Calculated properties

We ran PBE on Al2InNP2 in I-4m2, no. 119 and found that its calculated direct gap Eg,dir is 0.268 eV.

We ran PBEsol+D3(BJ) on Hg3K2Te4 in P-43m, no. 215 (P = 1 GPa) and found that its calculated direct gap Eg,dir is 0.575 eV.